First-principles data

With r²SCAN, we obtain for L12 NbIr3 a shear modulus of elasticity of 222 GPa and a tensile modulus of 547 GPa.
Calculations on the neutral In vacancy (VIn) in ScRh2In in Fm-3m, cubic with r²SCAN yield a net moment change per monovacancy (ΔM_vac) of 0.00 Bohr magnetons.
Calculations on ThRhAsO in P4/nmm with r²SCAN yield a theoretical electronic band gap of 0.00 eV.
With r²SCAN, we obtain for Sr4Ca6(O2)(PO4)6 in P-3, trigonal a net magnetization of 0.00 μB/atom.
Calculations on Ca4NbO4 in I4/mmm, tetragonal with r²SCAN yield a net magnetization of 0.00 μB/atom.
Calculations on Na2Ta5C6 in R-3m, rhombohedral with r²SCAN yield an E_form of -0.35 eV atom⁻¹.
Calculations on Sr8InSn7O24 in P-1, triclinic with r²SCANh yield a theoretical density of 6.35 g/cm^3 and an energy relative to competing phases of 38 meV per atom.
Calculations on the (11-22) surface plane of Sc3Hf2Si3 in P63/mcm, hexagonal with r²SCAN yield a surface energy σ of 1.67 J/m^2.
With r²SCAN, we obtain for HfZrTiSi4SbSe in Amm2, orthorhombic a theoretical density of 6.64 g/cm^3, an energy relative to competing phases of 25 meV per atom, an E_coh of 5.25 eV atom⁻¹ and a density of states at the Fermi level of 0.21 per eV per atom.
Calculations on LiZnSnSbO6 in R3 with DD-r²SCANH with spin-orbit coupling yield a DD-r2SCANH minimum direct gap minus fundamental gap of 0.09 eV.
Calculations on Cu15PdGa16Se16S15I in P1 with r²SCANh yield a V/N of 20.5 Å³/atom.
Calculations on Cd2InGaGe2N6 in I-42d, tetragonal with r²SCAN yield an electronic part of the relative permittivity at the r²SCAN level of 6.55.
With r²SCAN, we obtain for Pa3N4Te in R-3m, rhombohedral a shear modulus of elasticity of 76 GPa and a tensile modulus of 196 GPa.
With r²SCAN, we obtain for the neutral N vacancy (VN) in Hf12Mo4N15 in P4/mmm, tetragonal (N-rich limit) a defect formation energy of 0.74 eV.
Calculations on La3SmNi4 in P3m1, trigonal with r²SCAN yield an E_form of -0.24 eV atom⁻¹.
With r²SCAN+rVV10, we obtain for Ca2ZnAs2 in Cmc21 a B0 of 54 GPa.